Computed values

Formula, Space group, Case, Functional, Result, observed
CuCl, Pa-3, -, r2SCAN meta-GGA, net moment 0.0 μB/atom, -
Pr2Rh3Ge, R-3m, (01-12) surface, RPBE, adsorption energy of H by RPBE -0.85 eV; adsorption energy of CH3 by RPBE 0.62 eV; adsorption energy of H less that of CH3 by RPBE -1.47 eV, -
Ni2ZrSb, Fm-3m, "(111) surface, no spin", DFT (PBE), surface energy 1.0 J/m2, -
cesium osmium phosphide CsOs2P2, "I4/mmm, no. 139", -, r2SCAN+rVV10, density 8.58 g/cm³; cohesive energy 5.46 eV/atom; states at Fermi level 0.469 per eV per atom, -
TiNbC2, R-3m, (10-14) surface, RPBE, adsorption energy of H by RPBE 0.11 eV; adsorption energy of OH by RPBE 0.06 eV; adsorption energy of H less that of OH by RPBE 0.05 eV, -
"carbon-doped GaP with a dopant concentration of 10^18.1 cm⁻³, annealed at 500 °C after growth at 900 °C, an anion share of 0 and a hydrogen pressure of 10^−2 bar", -, -, our DFT code (r2SCAN), log10 of the holes per cm³ 18.01; acceptor level 0.0392 eV; log10 of the compensating charge per cm³ 12.48; supersaturation 0.496 eV, -
barium gallium germanide BaGaGe, "P63/mmc, no. 194", -, r2SCAN+rVV10, volume 27 Å³/atom, -
intermetallic Lu2NiIr, "Fm-3m, no. 225", -, r2SCAN meta-GGA, density 13.75 g/cm³; energy above competing phases 5 meV/atom; cohesive energy 5.87 eV/atom; states at Fermi level 0.48 per eV per atom, -
Ga knocked out of GaP at +1% strain, -, -, VASP (LDA), displacement threshold 9.12 eV; barrier against return 0.377 eV; pair's relaxation volume -0.508 Å³, -
intermetallic Na2MgSn, "P63/mmc, no. 194", -, HSE06 hybrid DFT, calculated band gap 0.3 eV, -
calcite (CaCO3), -, -, r2SCAN+rVV10, density 2.75 g/cm³; energy above competing phases 10 meV/atom; cohesive energy 6.17 eV/atom, "density 2.71 g/cm³ (calcite, 298 K), cohesive energy 2849.3 kJ/mol, or 5.9062 eV per atom (298 K, standard enthalpy of atomisation)"
⅓ CH3 + ⅓ OH + ⅓ SiH3 on Si(111) at −3% strain, -, -, our DFT code (LDA), grafting energy -0.198 eV per site, -